{"compound": "K1 N1 O5 Zr1", "space_group": "#15", "method": "r2SCAN meta-GGA", "cell volume per atom [A^3/atom]": 12.4}
{"compound": "Sn1 Te4 Ti1", "space_group": "#10", "system": "under 1.5 GPa", "method": "DFT-LDA", "cell volume per atom [A^3/atom]": 27.1}